According to r2SCAN, an Ag atom occupying a C lattice site in 3C-silicon carbide (charge state +3) has an Ag–Si distance to the 4 nearest Si neighbors of 2.31 angstrom and a longitudinal force constant Φ_L(Ag–Si) for the 4 Si atoms nearest to Ag of 10.3 eV/Å².